Calculations on HfSnTe4 (space group C2/m, #12) with rVV10 yield a lowest Γ-point phonon frequency excluding acoustic modes (imaginary reported as negative) of 31.20 cm-1. With hybrid DFT (HSE06), we obtain for Li4CuPBrCl (space group Imm2) a calculated band gap Eg of 2.05 eV. With evGW@r2SCAN, we obtain for β-BaZrF6 (-1.5% equibiaxial strain in (001)) a calculated direct gap Eg,dir of 12.02 eV. Calculations on Sr2IrGe (space group R3m, #160) (using the Sr2NiGe cell parameters) with hybrid DFT (HSE06) yield a calculated band gap Eg of 0.00 eV. With hybrid DFT (HSE06), we obtain for RbAu2PTe4 (space group I222, #23) an E_form of -0.28 eV/atom. Calculations on CsKSe (space group P42/mmc, #131) with mBEEF yield a directionally averaged hole effective mass (harmonic mean) of 2.241 m₀. With PBEsol+D3, we obtain for AgHg2GaTe4 (space group I-42m, #121) (-1.2% equibiaxial strain in (001)) an E(ε) − E(0) of 1.273 meV per atom and a mean in-plane normal stress in the tension-positive convention of -0.515 GPa. Calculations on Ca2PbS3 (space group P-3m1, #164) with DFT (LDA) (remark: doubtful: it includes the strain energy of another functional's geometry) yield an E_form of -1.76 eV/atom.